Computed values

Crystal  System  Method  Remark  Result
low-density amorphous structure of InGaZnO₄ at 5.53 grams per cubic centimetre  In atom (bonded to 5 O at 2.03 to 2.27 Å), quenched sample no. 5, free of defects  r²SCAN with semicore states  such values missed their lab check, which had only other elements; a learned potential made the glass  indium-115 quadrupolar coupling C_Q -265 MHz
glassy In₂O₃  In atom (bonded to 5 O and 1 H; to 5 O without the defect; 2.21 Å from the defect) at an O vacancy holding one H (charge +1; as H on metal; the missing O was bonded to 4 In; nearest metals In at 2.0 Å, In at 2.5 Å, In at 2.6 Å, In at 3.0 Å and In at 3.7 Å)  r2SCAN  such values missed their lab check, which had only other elements; a learned potential made the glass  indium-115 quadrupolar coupling C_Q 320 MHz; asymmetry parameter η of the electric field gradient tensor 0.41